{"formula": "MgNb2O6", "sg": "P42/mnm", "case": "electrons", "xc": "r²SCAN + SOC", "Seebeck coefficient at 300 K (doping 1e+18 per cm³) [μV/K]": -672, "Seebeck coefficient at 300 K (doping 1e+19 per cm³) [μV/K]": -474, "Seebeck coefficient at 300 K (doping 1e+20 per cm³) [μV/K]": -276, "Seebeck coefficient at 300 K (doping 1e+21 per cm³) [μV/K]": -89}
{"formula": "Ag2S3", "sg": "Fdd2", "case": "electrons", "xc": "HSE06 + SOC", "Seebeck coefficient at 300 K (doping 1e+18 per cm³) [μV/K]": -523, "Seebeck coefficient at 300 K (doping 1e+19 per cm³) [μV/K]": -328, "Seebeck coefficient at 300 K (doping 1e+20 per cm³) [μV/K]": -158, "Seebeck coefficient at 300 K (doping 1e+21 per cm³) [μV/K]": -60}
{"formula": "WRh₂O₆", "sg": "P4₂/mnm", "case": "holes", "xc": "HSE06 + SOC", "Seebeck coefficient at 300 K (doping 1e+18 per cm³) [μV/K]": 711, "Seebeck coefficient at 300 K (doping 1e+19 per cm³) [μV/K]": 513, "Seebeck coefficient at 300 K (doping 1e+20 per cm³) [μV/K]": 317, "Seebeck coefficient at 300 K (doping 1e+21 per cm³) [μV/K]": 141}
{"formula": "V₄Bi₃YO₁₆", "sg": "C222", "case": "holes", "xc": "r²SCAN + SOC", "Seebeck coefficient at 300 K (doping 1e+18 per cm³) [μV/K]": 642, "Seebeck coefficient at 300 K (doping 1e+19 per cm³) [μV/K]": 444, "Seebeck coefficient at 300 K (doping 1e+20 per cm³) [μV/K]": 250, "Seebeck coefficient at 300 K (doping 1e+21 per cm³) [μV/K]": 75}